Simulation summary

formula	case	functional	remark	defect level (-1/-2) above E_V of 4H-SiC [eV]
missing O atom near the interface of SiO2 with 4H-SiC(1-100)	a-SiO2 side, 2.0 Å from interface 1, site with 2 Si nearest neighbors	TASK	one site in one model; one charge is only metastable; a nearby site is lower; a lower state of another sort isn't counted; the carrier is trapped on other atoms nearby; the same calculation in HSE06 missed its lab check	3.83